With PBEsol+DMFT, we obtain for the (10-10) surface of CoO (space group P63mc) (7.0 Å film) (remark: not the ground state) a largest lasting moment of a d shell in the paramagnet of 2.765 μB and a largest instantaneous moment of a d shell of 2.819 μB.
Calculations on substitutional Sn on the Al site (3-fold site) in Al$_3$YC$_3$ (space group P6$_3$/mmc) (1 in every 18 substituted) with r2SCAN meta-GGA yield a lattice constant a of 3.439 Å, a lattice constant c of 17.29 Å, a mean distance from the doped site to its 3 nearest neighbours of 2.104 Å and a change in volume per atom of 1.347 %.